Calculated properties

K4CdZnS4 (I222) was studied in r²SCAN+rVV10, where its net moment equals 0.00 μB/atom.
Within r2SCAN, Mn3Fe8AlS16 (P2/m) is found to have a net moment of 0.48 μB/atom.
CoGeAs (P21/c) was studied in r2SCAN (remark: the magnetic order is undecided), where its net moment equals 0.00 μB/atom.
Within r2SCAN, Cs2RbBiF6 (P21/c) is found to have a net moment of 0.00 μB/atom.
Within r2SCAN, Ba5IrGa5 (P-6m2) is found to have a net moment of 0.00 μB/atom.
chalcopyrite TlCuS2 was studied in r²SCAN+rVV10, where its net moment equals 0.00 μB/atom.
Within PBE, U3Si2 (Pbam) is found to have a net moment of 0.36 μB/atom.
Cs2FeAuF6 (Fm-3m) was studied in r2SCAN, where its net moment equals 0.00 μB/atom.
Ca4Mg12ZrAl12 (I-43m) was studied in r2SCAN, where its net moment equals 0.00 μB/atom.
Mn3Fe2O2F8 (Pnnm) was studied in r²SCAN+U, where its net moment equals 0.00 μB/atom.
YGe2 (P6/mmm) was studied in PBE, where its net moment equals 0.00 μB/atom.
UB2C (R-3m) was studied in PBE, where its net moment equals 0.45 μB/atom.